HfTiTc in I4mm, without spin polarization
functional: r2SCAN
G: 55.3 GPa
Young's modulus (Y): 148 GPa

CuMgSi3N5 in Cc
functional: r²SCAN+rVV10
G: 103 GPa
Young's modulus (Y): 264 GPa

GeWO4 in C2/m
functional: r²SCAN+rVV10
G: 139 GPa
Young's modulus (Y): 359 GPa

SiI2 in Pnma
functional: r²SCAN+rVV10
G: 8 GPa
Young's modulus (Y): 20 GPa

Sc2Zr6Ga3C4Cl in P-6m2
functional: r2SCAN
G: 88 GPa
Young's modulus (Y): 214 GPa

Tl2VO4(AsO4) in Amm2
functional: r²SCAN+rVV10
G: 29 GPa
Young's modulus (Y): 77 GPa

MgCdS2 in P-4m2
functional: r2SCAN
G: 19 GPa
Young's modulus (Y): 51 GPa

Y3ZnPO3F2 in P4/nmm
functional: r2SCAN
G: 51 GPa
Young's modulus (Y): 133 GPa

Cr2ZrC6Te4 in P-3m1
functional: r2SCAN
G: 29 GPa
Young's modulus (Y): 73 GPa

rutile-type ZrO2 in P42/mnm
functional: r2SCAN
G: 99 GPa
Young's modulus (Y): 257 GPa
observed: ZrO2 (monoclinic, P21/c): shear modulus 97 GPa (polycrystal, extrapolated to zero porosity); ZrO2 (phase not stated): Young's modulus 210 GPa (ceramic, sintered)

Tb2Se3 in Fddd
functional: r2SCAN
G: 28 GPa
Young's modulus (Y): 70 GPa

Ra3SiO5 in I4/mcm
functional: r2SCAN
G: 33 GPa
Young's modulus (Y): 87 GPa

Mn6Ge in P2_1/m
functional: r2SCAN
G: 37 GPa
Young's modulus (Y): 97 GPa

Pd5Hg2Ge in P4/mmm
functional: PBEsol
G: 42 GPa
Young's modulus (Y): 116 GPa

HfZrN2IBr in P2_1/m
functional: r2SCAN
G: 22 GPa
Young's modulus (Y): 52 GPa

VO in C2/m
functional: r²SCAN+U
G: 109 GPa
Young's modulus (Y): 270 GPa